First-principles data

## ordered W<sub>0.25</sub>Mo<sub>0.75</sub>Te<sub>2</sub> (space group Imm2), external pressure of 3 GPa
DFT-r2SCAN results
computed band-gap energy: 0.7 eV

## HgTiO3 (space group R-3c), -2% uniaxial strain along [1-100]
PET-MAD-S 1.6 (machine-learned potential) results
cell volume per atom: 11 Å^3/atom

## ordered Sn<sub>0.125</sub>Si<sub>0.875</sub> (space group Pm), under biaxial strain of -0.75% in the (100) plane
PET-OMat-S (machine-learned potential) results
lowest zone-centre optic mode frequency (negative when imaginary): 55.23 cm^-1

## TiSi<sub>2</sub>O<sub>6</sub> (space group C222), external pressure of 3 GPa
DFT-PBEsol results
cell volume per atom: 15 Å^3/atom